* Ga6SSe5, Bi-for-Se substitution (site 4 of 5) in a sheet, 1 in 15: DFT-HSE06 (remark: doubtful) work function 5.67 eV
* Hf3MgN (space group Cmcm), (1 1 0) slab, 9.4 Å film: DFT-PBEsol work function 3.34 eV
* indium orthovanadate, (001)-oriented film, about 7 Å thick, with S for the outermost O: DFT-r2SCAN (remark: doubtful) work function 5.35 eV
* BaCaGe2Ni4 (space group P-6m2), (11-20) slab, 10.2 Å film: r2SCAN+rVV10 work function 3.30 eV
* LaRh4Sn6 (space group I-42m), (0 0 1) slab, 9.6 Å film: r2SCAN+SOC work function 4.59 eV
* Ir4NiRh5 (space group P4/mmm), (1 1 0) slab, 7.6 Å film: DFT-r2SCAN work function 5.29 eV
* InPtRh2 (space group I4/mmm), (1 0 0) slab, 4.0 Å film: DFT-PBEsol work function 4.81 eV
* AgCoHf4 (space group P4/mmm), (1 0 1) slab, 9.1 Å film: DFT-HSE06 (remark: doubtful) work function 3.15 eV
* Al2H2Sr, (11-20)-oriented film, about 14 Å thick: DFT (LDA) work function 3.93 eV
* AlRu3Sc2 (space group Cmmm), (1 0 0) slab, 4.3 Å film: DFT-r2SCAN work function 3.81 eV
* MoNbTaW (space group P4mm), (1 1 0) slab, 6.8 Å film: vdW-DF-C09 work function 4.49 eV
* Fe8Pt (space group I4/mmm), (1 0 0) slab, 4.3 Å film: r2SCAN+SOC work function 3.78 eV
* FeGaHfIr (space group F-43m), (1 1 0) slab, 4.3 Å film: DFT-PBEsol work function 4.14 eV
* BaAu2InSn, (100) film, about 9 Å thick, with Ag for the outermost Au: DFT-PBEsol work function 3.81 eV
* GaLa3O (space group C2/m), (0 1 0) slab, 8.7 Å film: DFT-PBEsol work function 2.69 eV
* Al2FeMn, (110)-oriented film, about 8 Å thick, with Co for the outermost Fe: DFT-PBEsol work function 4.67 eV
* MgN2Ti (space group R-3m), (10-10) slab, 6.1 Å film: r2SCAN+D3(BJ) work function 4.26 eV
* As2O8SiSr (space group C2/m), (1 0 0) slab, 11.8 Å film: vdW-DF3-opt1 work function 7.39 eV
* AgVZr (space group P4/nmm), (1 1 0) slab, 8.6 Å film: r2SCAN+SOC work function 3.97 eV
* Sc4Ir3 (space group R-3m), (0001) surface, 14.6 Å film: HSE12s work function 2.88 eV
* InSr4Zn (space group P4/mmm), (1 1 0) slab, 11.2 Å film: DFT-HSE06 work function 2.72 eV
* As2Au4Ba, (100)-oriented film, about 12 Å thick (on the ordered crystal's own axes), with Hg for the outermost Au: DFT-PBEsol work function 4.38 eV
* TiRuIrAl, (110) film, about 11 Å thick, with Tl for the outermost Al: DFT (LDA) work function 4.44 eV
* CoSTe, P-for-S substitution in a sheet, 1 in 12: DFT (LDA) (remark: doubtful) work function 4.65 eV